| formula | symmetry | case | method | CBM effective mass [m0] |
|---|---|---|---|---|
| SnZr2N4 | Imma | - | GLLB-SC | 0.35 |
| NbTaNa2O6 | #225 | -1% [110] uniaxial strain | GGA-PBEsol | 0.39 |